DFT results

single Y adatom on suspended monolayer 1H (trigonal prismatic) MoS2 with one Mo site occupied by Re (at the transition state for passing through) was studied in r2SCAN+rVV10, where its distance from the sheet's mid-plane equals 0.59 Å, its Bader charge of Y equals 1.69 e, its Hirshfeld moment of Y equals 0.00 μB, its net spin moment equals 0.0 μB, its shortest Y-S distance equals 2.43 Å and its shortest Y-Re distance equals 2.59 Å.
one V atom on free-standing monolayer 1H-MoSe2 with one Mo vacancy (where it lands) was studied in r2SCAN+rVV10 (remark: this method missed its lab check), where its distance from the sheet's mid-plane equals 2.37 Å.
Within r2SCAN+rVV10, one Cl atom on free-standing monolayer h-BN with a single B vacancy whose 3 rim atoms are replaced by O (where it lands) is found to have a distance from the sheet's mid-plane of 2.54 Å, a Bader charge of Cl of -0.30 e, a magnetic moment in the PAW sphere of Cl of 0.50 μB, a shortest distance from the guest Cl to the sheet's N of 2.54 Å, a shortest distance from the guest Cl to the sheet's B of 2.91 Å and a largest displacement of an atom of the sheet of 0.06 Å.
Within r2SCAN+rVV10, one Hf atom on free-standing monolayer 1H-MoSe2 with two neighbouring empty Se columns (at its deepest site) (remark: at its deepest site the atom has taken the place of one Mo, which it pushed off) is found to have a distance from the sheet's mid-plane of 0.34 Å, a Bader charge of Hf of 1.61 e, a Hirshfeld moment of Hf of 0.00 μB, a net spin moment of 0.0 μB, a shortest Hf-Mo distance of 2.57 Å and a shortest Hf-Se distance of 2.62 Å.